OH/NH-terminated β-Si<sub>3</sub>N<sub>4</sub>(0001) with 6.0 OH nm⁻² and 6.0 NH nm⁻², surface O atom (bonded to Si, and to Zr of the adsorbate; accepting 2 H bonds from N; 0.2 Å above the adsorbate-free surface's top heavy atom) beside reacted ZrCp(NMe2)3 (turned into C11H24N3Zr (with H from the slab, on O)), coverage 0.67 per nm²; r2SCAN+rVV10 (remark: the surface is metastable, as it has a lower form; other products may be lower); d(O–Si) 1.61 Å; O–Zr bond length to the adsorbate 2.25 Å; smallest hydrogen–acceptor separation in hydrogen bonds donated to this atom by nitrogen 2.28 Å